Calculated properties

| compound | system | method | remark | E_HOMO vs. vacuum level on the side with the atom [eV] | energy of the lowest unoccupied state referenced to the atom-side vacuum level [eV] |
|---|---|---|---|---|---|
| single Y atom on free-standing ML h-BN with an N-rich 5-7 tilt grain boundary (N-N bonds, misorientation 21.8°) | adsorption from the upper side, 96 sheet atoms per supercell | r2SCAN+rVV10 | the cell has a second, opposite boundary | -3.15 | -2.48 |